Formula  Symmetry  System  Theory  Remark  Result
wurtzite AlN  P63mc  Y on Al's site next to Zr on Al's site, charge -1, spin 1, about Cs symmetry, nucleus: Al with 4 N at 1.86 to 1.89 Å, 2.91 Å from the atom with the most spin, mean of 2 alike  DD-PBE0 on HSE06 geometries  sensitive to the k-mesh; the sign means little, as η is near 1  ²⁷Al quadrupolar coupling constant -3.35 MHz
alpha-aluminum oxide  R-3c  N–Ca defect pair (N_O–Ca_Al), charge +1, spin 1/2, about C1 symmetry, nucleus: Al with 6 O at 1.83 to 2.01 Å, 2.63 Å from the atom with the most spin  r²SCAN on HSE06 geometries  this charge is never the stable one  ²⁷Al quadrupolar coupling constant 1.65 MHz; site spin magnetisation (Voronoi-cell integration) 0.005 electrons